Computed values

- IrF3 adsorbate on Ir(211): optB88-vdW//rev-vdW-DF2 (remark: the same calculation in rev-vdW-DF2 missed its lab check; some starts fell apart, so it may be short-lived) adsorbate binding energy (negative = attractive) -4.50 eV, formation energy relative to Ir(s), HF(g) and H2(g) 0.72 eV
- iridium in place of an tantalum atom in amorphous Ir45Ta55, mean over sites: RPBE on r2SCAN geometries (remark: the same calculation in r2SCAN missed its lab check; a learned potential made the glass; only 2 sites gave a value; sites were chosen for an easy hop of the host's atom) ΔQ relative to Ta self-diffusion (ΔE_m − E_b, vacancy mechanism, E_b > 0 for attraction) 0.92 eV
- free-standing (112) slab of tetragonal (P42/nmc) HfO2 with 8 cation layers, indexed on a 3.6 × 3.6 × 5.2 Å cell, with 1 H2O taken up on each face per 36 Å² cell: one-shot HSE06 on r2SCAN+rVV10 orbitals and geometries (remark: not checked against measurements; it may have no barrier to the lower form; sensitive to the arrangement of H; only metastable; the k-mesh can miss a band edge) electron affinity (E_vac − bulk E_C), higher-E_vac face 2.38 eV, electron affinity measured from the bulk E_C to the lower of the two surface vacuum levels 2.20 eV
- amorphous indium gallium zinc oxide with an atomic ratio of In:Ga:Zn = 1:3:2, O atom (bonded to 3 In and 1 Zn at 2.03 to 2.26 Å), defect-free, quenched sample 2: r²SCAN (remark: such values missed their lab check; a learned potential made the glass) ¹⁷O NMR quadrupolar coupling parameter C_Q -1.94 MHz, electric field gradient asymmetry parameter 0.46
- gas-phase reaction Hf(vinyl)Cl3 → HfCl3 + vinyl: r2SCAN-D4//PBE0-D3(BJ) (remark: not checked against measurements) bond strength as the dissociation enthalpy at T = 298 K 335.6 kJ/mol
- gaseous Rh(N2), name: (dinitrogen)rhodium: ωB97X-D3(BJ) Rh Hirshfeld charge 0.07 e, Hirshfeld charge on the dinitrogen ligand -0.07 e, Hirshfeld spin density on Rh 1.02, Hirshfeld spin population on the dinitrogen ligand -0.03
- model SiOCH: methylated a-SiO2, 2.8 Si-CH3 nm⁻², 1.4 OH nm⁻², reaction aniline → NHPh* + H* (by N-H scission, opening one of the surface's Si-O bonds), 1.45 nm² cell: rev-vdW-DF2//r2SCAN+rVV10 (remark: r2SCAN+rVV10 missed its lab check on barriers; one patch of a glass that a learned potential made; the slab may have a lower form) activation barrier from the adsorbed state 1.56 eV, E_TS − E(separated reactants) 0.65 eV
- gaseous RuS2, name: ruthenium disulfide: B2GP-PLYP-D3(BJ)//ωB97X-D3(BJ) (remark: the singlet is spin-contaminated, so the true gap is probably about twice this; a ground state's spin is unsure) E_el(S = 0) − E_el(S = 1) 0.01 eV
- cubic boron phosphide [F-43m], Shockley partial with its Burgers vector at 90° to the dislocation line, Burgers vector 1/6⟨112⟩, line along ⟨110⟩, glide plane (111), core structure: glide set, with the single-period reconstruction, dipole array with cores 16 Å apart: dielectric-dependent r2SCAN hybrid on r2SCAN geometries (remark: not checked against measurements; the cell has little or no gap, so it may not be converged; an electronic state is unsure) average line energy of the B- and P-terminated dislocation cores, sum of core, elastic strain and fault terms 1.220 eV/Å
- TiO2 (anatase, (101) surface, no adsorbates), ordered monolayer of the amine C18H39N (R-NH2 → RNH2*, R = octadecyl), 5.17 molecules per nm², 2 per cell: r2SCAN+rVV10 on rev-vdW-DF2 geometries (remark: this kind of calculation missed its lab check; such changes were mostly too negative) work function change upon coating (vacuum level shift, no band bending) -2.92 eV
- wurtzite Al0.67Sc0.33N with Mg on 8.33% of the cation sites and O on 8.33% of the anion sites, stress-free, one quasi-random Al28Sc16Mg4N44O4 cell, uniform polarization reversal through the layered hexagonal structure: r2SCAN+rVV10 c-axis spontaneous polarization, half the polarization change on switching 100.0 μC/cm2, average relative displacement of anions and cations on polarization reversal 0.986 angstrom, Z* of an anion averaged over its travel -2.94 e
- cubic zinc selenide [F-43m], ISF lying in the (111) plane, under 2% tensile biaxial strain in the plane: HSE06 on r2SCAN geometries (remark: not checked against measurements) planar fault energy 16.6 mJ/m²